r2SCAN+rVV10 predicts that La4P2Cl3 in #164 has an optical dielectric constant (real part, 633 nm) of 0.62 and an ε2 at 633 nm of 1.2. r²SCAN predicts that ScNiZnIn in #216 has an optical dielectric constant (real part, 633 nm) of -1.4 and an ε2 at 633 nm of 13. r²SCAN predicts that AgZnGa2 in #123 has an optical dielectric constant (real part, 633 nm) of -25 and an ε2 at 633 nm of 19. r²SCAN predicts that TiPd14In in #123 has an optical dielectric constant (real part, 633 nm) of -15 and an ε2 at 633 nm of 25. r²SCAN predicts that Mg2ZrPt5 in #139 has an optical dielectric constant (real part, 633 nm) of 15 and an ε2 at 633 nm of 27. r2SCAN+rVV10 gives bismuth in #65 an optical dielectric constant (real part, 633 nm) of -35 and an ε2 at 633 nm of 4.8. r²SCAN gives LaScCu2As4 in #99 an optical dielectric constant (real part, 633 nm) of 5.1 and an ε2 at 633 nm of 14. r²SCAN gives Ag5F6 in C2/m an optical dielectric constant (real part, 633 nm) of 2.0 and an ε2 at 633 nm of 0.41. r²SCAN gives TiZnSb in #129 an optical dielectric constant (real part, 633 nm) of 9.9 and an ε2 at 633 nm of 19. r²SCAN predicts that Nb6WAl in #38 has an optical dielectric constant (real part, 633 nm) of -10 and an ε2 at 633 nm of 29. r²SCAN predicts that LaAg2 in #74 has an optical dielectric constant (real part, 633 nm) of -8.2 and an ε2 at 633 nm of 9.4. r²SCAN gives Y3Pt3InSn2 in #38 an optical dielectric constant (real part, 633 nm) of 5.4 and an ε2 at 633 nm of 20. r²SCAN gives ZrTiNi2 in #166 an optical dielectric constant (real part, 633 nm) of 2.1 and an ε2 at 633 nm of 23. r²SCAN gives Y3RhIr2 in #123 an optical dielectric constant (real part, 633 nm) of -8.4 and an ε2 at 633 nm of 10. r2SCAN+rVV10 gives La2Pd2Bi in #127 an optical dielectric constant (real part, 633 nm) of 1.7 and an ε2 at 633 nm of 16. r²SCAN predicts that Ca5YGa6 in #71 has an optical dielectric constant (real part, 633 nm) of -6.7 and an ε2 at 633 nm of 18. r²SCAN gives TaNbAu4 in #65 an optical dielectric constant (real part, 633 nm) of -8.3 and an ε2 at 633 nm of 10. r²SCAN predicts that LaMg2In3 in P63/mmc has an optical dielectric constant (real part, 633 nm) of -17 and an ε2 at 633 nm of 26. r²SCAN gives Mg3Ni7B2 in #166 an optical dielectric constant (real part, 633 nm) of -9.6 and an ε2 at 633 nm of 17. r²SCAN gives Y2Ag3MgSe6 in C2/m an optical dielectric constant (real part, 633 nm) of 6.1 and an ε2 at 633 nm of 0.61. r²SCAN predicts that Ba2In6Sn in #164 has an optical dielectric constant (real part, 633 nm) of -10 and an ε2 at 633 nm of 20. r²SCAN gives Sc4In3Ga in #123 an optical dielectric constant (real part, 633 nm) of 4.8 and an ε2 at 633 nm of 17. r²SCAN predicts that Mn2ZnC in #160 has an optical dielectric constant (real part, 633 nm) of 0.78 and an ε2 at 633 nm of 19. r²SCAN predicts that La2PdAu3Si4 in #115 has an optical dielectric constant (real part, 633 nm) of 4.0 and an ε2 at 633 nm of 19.